{"formula": "As_In defect near the interface between HfO₂ and In-terminated InAs(001)", "case": "3.5 Å into the InAs from interface 2, the lower cation-terminated (001) face of InAs against HfO2, at a site bonded to 4 As", "xc": "TASK", "remark": "one site in one model; the same calculation in HSE06 missed its lab check", "Fermi level position above the InAs VBM where the stable charge state changes between +2 and 0 [eV]": 0.35}